Calculated properties

| Compound | System | Functional | Remark | E_a [eV] | E_a,rev (from adsorbed products) [eV] | Overall reaction barrier, maximum energy rise from any state to a subsequent state, including product desorption [eV] |
|---|---|---|---|---|---|---|
| amorphous SiO2 with 4.1 OH per nm² | reaction O-H* + O-Cu(acac)* → (O)2Cu* + Hacac (later ligand exchange; following O-H* + Cu(acac)2 → O-Cu(acac)* + Hacac; the grafted Cu is bonded to one O and one OH of the surface), 1.45 nm² cell | RPBE//r2SCAN+rVV10 | r2SCAN+rVV10 missed its lab check on barriers; may be largely strain; one patch of a glass that a learned potential made | 0.84 | 0.05 | 1.11 |